DFT results

## W2MoS3Se3 (Cm, monoclinic)
PET-OMat-S+D3(BJ) (machine-learned potential) results
lowest zone-center optical phonon frequency (negative if imaginary): 97.20 cm^-1

## Mg3Zn2O5 (C2/m, monoclinic)
SevenNet-l3i5 (machine-learned potential) results
lowest zone-center optical phonon frequency (negative if imaginary): 129.6 cm^-1

## Al5P2As3 (I-4m2, tetragonal)
PBEsol results
lowest zone-center optical phonon frequency (negative if imaginary): 74.65 cm^-1
ε_∞ (isotropic average): 9.035
orientationally averaged refractive index in the long-wavelength limit: 3.006

## InAlAsBi (R3m, rhombohedral)
r2SCAN+D3(BJ) results
lowest zone-center optical phonon frequency (negative if imaginary): 39.45 cm^-1